Computed values

Compound, Symmetry, Case, Theory, Remark, Mean electron mass [electron masses], experiment
SbGaO3, Cm, -, r2SCAN+rVV10, doubtful, 0.48, -
GeSi5, P2/c, +1% (001) biaxial strain, HSE06, -, 0.27, -
SrNiO3, P63mc, -1.5% biaxial strain in the (11-20) plane, PBEsol, doubtful, 1.35, -
C5H5FBrN, P2_1/m, at a pressure of 6 GPa, LDA, -, 1.34, -
thallium monosulfide, I4/mcm, cell parameters taken from TlSe, PBEsol, -, 0.30, "unstrained TlS (tetragonal, I4/mcm): electron mass = 0.07 m_e"
BiLiBa, P6_3/mmc, -, PBEsol, -, 0.30, -
2H-YCuO2, P63/mmc, -1.2% biaxial strain in the (10-10) plane, PBEsol, -, 0.71, -
C14H14N4O6, P-1, "uniaxial [010] strain of +2.4%, laterally clamped", rVV10, -, 4.78, -
AlKTe2, P4_2/m, -1.5% (001) biaxial strain, r2SCAN, -, 0.71, -
InScTeS5, P1, cell parameters taken from InGaTeS5, PBEsol, -, 0.98, -
MoMg3N4, Pmn2_1, -, HSE06, doubtful, 1.89, -
calcium fluoride, Fm-3m, -3% (110) biaxial strain, GLLB-SC, -, 0.62, -
RuScNaH6, F-43m, cell parameters taken from NaLaRuH6, r2SCAN, -, 1.24, -
ordered Mg0.25Cd0.75Se0.25Te0.75, Amm2, -, WC, -, 0.08, -
Ga4SiC4, P6_3mc, -0.75% (0001) biaxial strain, PBEsol, -, 0.37, -
C24H28N2O4, C2/c, at a pressure of 1 GPa, vdW-DF-cx, -, 1.59, -